First-principles data

Q: What does SOGGA11-X give for KAlSiO4 (I-4)?
A: The calculated widest gap near the Fermi level is 8.342 eV and the calculated gap between filled and empty levels is 8.342 eV.

Task: estimate the HSE06 result for the (100) surface of Sr2ScO3Cl (P4/nmm) (8.1 Å film).
Answer: calculated band gap 4.46 eV

Q: What does PBEsol give for the (11-20) surface of KIrF6 (R-3m) (7.6 Å film)?
A: The surface energy is 0.06 J/m².

Q: What does HSE06 give for Pb substituting for In (site 3 of 3) in In3N2P (Cmc21) (1 in 12)?
A: The substitution energy is 1.80 eV.

Task: estimate the LDA result for intermetallic Sc5Pt4Sn(1 0 1) (P4/mmm) (12.8 Å thin film) (remark: doubtful).
Answer: density of states within about 0.2 eV of the Fermi level 0.712 states/eV per atom

Task: estimate the PBEsol result for a (100) film of intermetallic Ag5Al3 (~9 Å thick ({103} of the parent tetragonal lattice), outermost Ag replaced by Cu).
Answer: work function 4.47 eV

Task: estimate the HSE06 result for a (11-20)-oriented surface of magnesium cadmium mercury telluride Mg2CdHgTe4 (P3m1) (9.2 Å thin film).
Answer: calculated smallest direct gap 2.355 eV

Task: estimate the PBEsol result for the neutral Sr vacancy (VSr) in strontium cerium nitride SrCeN2 (R-3m) (28-atom host supercell).
Answer: mean outward shift of the defect site's first shell of neighbours 0.217 Å and largest shift of a host atom 0.226 Å

Q: What does r2SCAN+D3(BJ) give for a neutral S interstitial in Hf3NbS8 (P-3m1) (36-atom cell)?
A: The density of states within about 0.4 eV of the Fermi level is 0.197 states/eV per atom.

Q: What does LDA give for the neutral Cs self-interstitial (Cs_{i}) in cesium lanthanum indium bromide CsLaIn2Br6 (R3) (30-atom host supercell)?
A: The net spin moment of the cell is 1 μB and the largest spin moment on one atom is 0.448 μB.

Task: estimate the r2SCAN result for the neutral Ca vacancy (VCa) in intermetallic CaYPd4Ga2 (P-6m2) (32-atom cell, chemical potentials of the pure elements).
Answer: formation energy 3.29 eV

Task: estimate the PBEsol result for Ba5SnS6 (C2/m).
Answer: volume 30.4 Å³ per atom

Task: estimate the PBEsol result for Zn on the Al site (ZnAl) (next to 6 Al, 4 Co, 3 Ir and 1 Ni) in intermetallic IrCo2NiAl4 (R-3m) (1 of 16 replaced).
Answer: substitution energy 1.20 eV

Task: estimate the MGGAC result for the neutral N vacancy (VN) (5-fold site) in Zr5N5O2 (C2/m) (36-atom host supercell) (remark: doubtful: the average over energy may be far from the value at the Fermi level itself, and can even change the other way).
Answer: density of states within about 0.4 eV of the Fermi level 0.123 states/eV per atom

Task: estimate the HSE12s result for intermetallic Pd3CuGa2(0 1 0) (Ibam) (13.1 Å thin film).
Answer: calculated band gap 0.00 eV

Q: What does r2SCAN give for BiSb3Te6 (Imm2)?
A: The lattice constant a is 4.418 Å, the lattice constant b is 6.371 Å, the lattice constant c is 23.07 Å, the density is 6.852 g/cm³, the mean distance to the nearest neighbour is 3.083 Å and the shortest distance between two atoms is 3.004 Å.

Task: estimate the r2SCAN result for Zn3Mg2S3Te2(11-20) (R3m) (4.1 Å thin film).
Answer: ionization potential 6.21 eV

Task: estimate the HSE06 result for delta-Mn2GeO4(0 1 0) (13.9 Å thin film) (remark: not the ground state).
Answer: mean distance to the nearest neighbour 1.944 Å, distance between the film's outermost nuclei 12.57 Å and shortest distance between two atoms 1.837 Å

Q: What does BLYP give for a (11-20)-oriented surface of barium calcium nickel germanide BaCaNi4Ge2 (P-6m2) (10.2 Å thin film)?
A: The work function is 2.90 eV.

Task: estimate the DD-PBE0 result for a neutral F vacancy (5-fold site) in Fr4TlF5 (I4) (40-atom cell).
Answer: calculated widest gap near the Fermi level 3.904 eV, calculated gap between filled and empty levels 2.826 eV, net spin moment of the cell 1 μB and largest spin moment on one atom 0.165 μB

Q: What does PBEsol give for In6PAs5 (R3)?
A: The volume is 27.7 Å³ per atom.

Q: What does TASK give for a (0 0 1)-oriented surface of iridium indium oxide IrIn2O6 (Pnnm) (13.1 Å thin film)?
A: The density of states within about 0.2 eV of the Fermi level is 0.521 states/eV per atom.

Task: estimate the r2SCAN+D4 result for intermetallic AgCu2In4 (Fmm2).
Answer: density of states within about 0.4 eV of the Fermi level 0.364 states/eV per atom

Task: estimate the r2SCAN result for intermetallic IrAg2Zn8(0 0 1) (Immm) (11.3 Å thin film).
Answer: mean distance to the nearest neighbour 2.568 Å, distance between the film's outermost nuclei 10.31 Å and shortest distance between two atoms 2.531 Å